Simulation summary

According to r2SCAN meta-GGA, FrTcF$_6$ in R$\bar{3}$m has a depth of the other spin channel's band edge below the valence band maximum of 2.64 eV and an energy separation between the spin-up and spin-down conduction band minima of 0.92 eV.

At the r²SCAN+U level, Fr$_2$LiCeBr$_6$ in Fm$\bar{3}$m shows a depth of the other spin channel's band edge below the valence band maximum of 1.31 eV and an energy separation between the spin-up and spin-down conduction band minima of 0.89 eV.